First-principles data

Task: estimate the PBEsol result for a 2D slab of HfSn3Te6S2 (remark: doubtful).
Answer: ΔE_mix vs. isostructural 2D HfSn3S8 and 2D HfSn3Te8 -0.722 meV per atom